We ran SCAN on A15 Zr₃Au and found that its density of states within about 0.2 eV of the Fermi level is 0.912 states/eV per atom.

We ran DFT-LDA on PdSn2 (Fm-3m) and found that its density of states within about 0.2 eV of the Fermi level is 0.377 states/eV per atom, its mean Fermi velocity is 9.717 10⁵ m/s, its shear modulus (Hill average) is 24.06 GPa, its Young's modulus (Hill average) is 66.90 GPa, its elastic constant C11 is 137.9 GPa and its elastic constant C12 is 83.26 GPa.

When Ta₂NbWMo₂ (Cmmm) is calculated with GGA-PBEsol, the density of states within about 0.2 eV of the Fermi level is 0.630 states/eV per atom, the shear modulus (Hill average) is 87.71 GPa, the Young's modulus (Hill average) is 235.3 GPa, the Drude plasma energy (mean over directions) is 7.854 eV, the resistivity times mean free path, ρλ (mean over directions) is 7.017 10⁻¹⁶ Ω m² and the Poisson's ratio (Hill average) is 0.342.

When TiWAu (P3̄m1) is calculated with HSE06 hybrid DFT, the density of states within about 0.2 eV of the Fermi level is 0.617 states/eV per atom.

We ran DFT-LDA on ordered Sn₁.₅Si₀.₅Pb₃ (R3m) and found that its density of states within about 0.2 eV of the Fermi level is 0.234 states/eV per atom.

When TaTiC (Cm) (keeping the TaVC lattice) is calculated with HSE06 hybrid DFT, the density of states within about 0.2 eV of the Fermi level is 0.379 states/eV per atom.

We ran r2SCAN meta-GGA on HfTaNiSi3 (Amm2) and found that its density of states within about 0.2 eV of the Fermi level is 0.467 states/eV per atom.

When Ba2Sc2P2N (I4/mmm) is calculated with vdW-DF3-opt2, the density of states within about 0.2 eV of the Fermi level is 0.483 states/eV per atom.

We ran BLYP on LaZn₂HgSi (I4mm) and found that its density of states within about 0.2 eV of the Fermi level is 0.308 states/eV per atom.

When ScHfRh2 (Fm-3m) is calculated with mBEEF, the density of states within about 0.2 eV of the Fermi level is 0.746 states/eV per atom and the mean Fermi velocity is 4.740 10⁵ m/s.

When HfPd₅ (Cmmm) is calculated with DFT-LDA, the density of states within about 0.2 eV of the Fermi level is 0.432 states/eV per atom.

When rock-salt InP (Fm-3m) (+0.5% biaxial strain in the (110) plane) is calculated with r2SCAN meta-GGA, the density of states within about 0.2 eV of the Fermi level is 0.508 states/eV per atom, the mean Fermi velocity is 7.018 10⁵ m/s, the energy relative to the unstrained cell is 0.534 meV/atom and the mean in-plane stress, positive in tension is 0.802 GPa.